Simulation summary

ωB97M-V//r2SCAN+rVV10 run on a-SiO2 in the dried state (surface concentration of free OH: 1.4/nm²) with Si sites that are strained and exposed, reaction SiCl4 → SiCl3* + Cl* (opening one of the surface's Si-O bonds), 1.45 nm² cell (remark: r2SCAN+rVV10 missed its lab check on barriers; one patch of a glass that a learned potential made; the slab has a lower form) finished: activation barrier relative to the adsorbed state = 0.70 eV, ΔE‡ relative to the separated reactants = 0.08 eV
r2SCAN+rVV10 run on Si(100)-2×1:H, with a single H on every dimer atom, reaction Si-H* + Hf(MeCp)2Me2 → Si-Hf(MeCp)2Me* + CH4 (Hf(MeCp)2Me2 = dimethylbis(methylcyclopentadienyl)hafnium), 1.18 nm² cell (remark: this method missed its lab check on barriers; crowded by its periodic images) finished: activation barrier relative to the adsorbed state = 1.02 eV